- pristine copper (111) substrate, surface Cu atom (bonded to 9 Cu, and to N of the adsorbate; 0.2 Å above the adsorbate-free surface's top heavy atom; one of 2 alike) beside the adsorbed product of the step aniline → NHPh* + H* (aniline dissociates at a bond to H), adsorbed at a surface density of 1.14 × 10¹⁴ per cm²: r2SCAN ΔSCF on r2SCAN+rVV10 geometries (remark: its lab check passed, but had no case like this; the product may have lower forms) Cu 2p3/2 BE (vs. EF, one-point calibration to experiment) 932.44 eV, Cu 2p3/2 chemical shift referenced to the substrate's own Cu 2p3/2 line -0.36 eV, initial-state contribution to the Cu 2p3/2 core-level shift relative to the substrate peak -0.32 eV, ΔBE_final(Cu 2p3/2) vs. substrate peak -0.04 eV